## β-Si3N4(0001) with 6.0 NH2 and 6.0 NH per nm², band of the antisymmetric Si-N stretch of NH bonded to two Si (mixed with the bend of NH bonded to two Si; one mode per cell) at the reacting site before the step N-H* + MoF6 → N-MoF5* + HF, 1.5 nm² cell
r2SCAN+rVV10 results
⟨d⟩ of the stretching bonds: 1.709 Å
Cartesian spring constant between the bonded atoms along the internuclear axis: 20.4 eV/Å²

## clean Si(001)-2×1, band of the antisymmetric Si-Cl stretch of Cl bonded to Si (one mode per cell) at the reacting site after the step SiH2Cl2(g) → SiHCl2* + H* (at the two atoms of one dimer (bare Si and bare Ge)), 2.4 nm² cell
r2SCAN+rVV10 results
remark: the product may have lower forms
⟨d⟩ of the stretching bonds: 2.049 Å
Cartesian spring constant between the bonded atoms along the internuclear axis: 14.9 eV/Å²